- gaseous Bi(NMe2), name: (dimethylamido)bismuth: ωB97M-V//ωB97X-D3(BJ) Bi 6p contribution to the orbital occupied by the extra electron at the optimized anion geometry 97 %, RMS orbital radius of the additional electron in the relaxed negative ion 2.1 Å